Computed values

Within HSE, Al on Si's site next to a vacancy of N in β-Si3N4 [P63/m] (charge +1, spin 1/2, on the N site with 3 Si at a mean 1.73 Å, about Cs symmetry, nucleus: N with 2 Si at 1.72 Å and 1 Al at 1.77 Å, 3.21 Å from the atom with the most spin) (remark: this charge is never the stable one) is found to have a principal ¹⁴N hyperfine value (smallest in size) of 3.96 MHz, a principal ¹⁴N hyperfine value (middle in size) of 4.01 MHz, a principal ¹⁴N hyperfine value (largest in size) of 6.91 MHz and a core-polarization part of the isotropic ¹⁴N hyperfine coupling of -0.79 MHz.